DFT results

At the r2SCAN level, an O atom (bonded to 1 In and 2 Ga; 3.16 Å from the defect) at an O vacancy holding one H (charge -1; as H on metal; the missing O was bonded to 3 In and 1 Ga; nearest metals In at 2.1 Å, In at 2.3 Å, Ga at 2.4 Å, In at 2.6 Å and Ga at 3.7 Å) in InGaZnO<sub>4</sub> in the amorphous state (remark: such values missed their lab check; a learned potential made the glass; metals trap two of the electrons, and in HSE06 such forms are almost never as stable as charge +1) shows an oxygen-17 quadrupolar coupling C_Q of 5.53 MHz and a quadrupole asymmetry parameter η of 0.56.